When Hf-alloyed CaTiO3 perovskite with 1 Hf on the Ti sublattice per 8 formula units (stress-free, space group P1, pseudocubic axes a ≤ b ≤ c) is calculated with PBEsol on r2SCAN+rVV10 geometries (remark: not checked against measurements), the ⟨Z*aa⟩ of Ca is 2.41 e, the mean calcium dynamical effective charge along the b axis is 2.46 e, the average dynamical effective charge of calcium in the c direction is 2.45 e, the ⟨Z*aa⟩ of Ti is 6.71 e, the mean titanium dynamical effective charge along the b axis is 6.65 e and the average dynamical effective charge of titanium in the c direction is 6.56 e. We ran PBEsol on r2SCAN+rVV10 geometries on the Ca3Ti2O7 member of the Ruddlesden-Popper homologous series ((001) film at 0% biaxial strain, space group Cmc21, the ideal Ruddlesden-Popper cell's axes a ≤ b) (remark: not checked against measurements) and found that its ⟨Z*aa⟩ of Ca is 2.38 e, its mean calcium dynamical effective charge along the b axis is 2.38 e, its average dynamical effective charge of calcium in the c direction is 2.62 e, its ⟨Z*aa⟩ of Ti is 6.76 e, its mean titanium dynamical effective charge along the b axis is 6.76 e and its average dynamical effective charge of titanium in the c direction is 5.78 e.